First-principles data

ZrO2, tetragonal, S.G. P42/nmc, 6.25% of cation sites occupied by Sn, +2% biaxial strain relative to the polar phase's (111) plane, lowest-energy orientation for this phase, one Zr30Sn2O64 SQS cell by r2SCAN+rVV10 (remark: the tetragonal cell is distorted, and is tetragonal only on average) => mean Born charge of tin 4.41 e, mean Born charge of zirconium 5.38 e, mean Born charge of oxygen -2.66 e